Computed values

Compound  Symmetry  Case  Theory  Result
TiNbO₄  I-4m2  -0.8% biaxial strain in the (001) plane  PBEsol  magnetization M 0.1 μB per atom
PbSnC2  P-4m2  -  LDA  G_VRH 73.07 GPa; Young's modulus (Voigt–Reuss–Hill average) 179.6 GPa; second-order elastic constant C11 224.9 GPa; second-order elastic constant C12 29.56 GPa; second-order elastic constant C13 78.30 GPa; second-order elastic constant C33 171.0 GPa
Ni2AgIn  P-6m2  +3% biaxial strain in the (0001) plane  PBEsol  lattice parameter a 5.154 Å; c 8.557 Å; crystallographic density D_x 8.607 g/cm3; average nearest-neighbor distance ⟨d_NN⟩ 2.592 Å; distance from indium to the closest atom in its first coordination shell 2.591 Å; distance from In to its farthest first-shell neighbor 3.342 Å
CoCu4  R-3m  -  PET-OMat-S (machine-learned potential)  min. optical phonon freq. at Γ (imag. as negative) 67.88 1/cm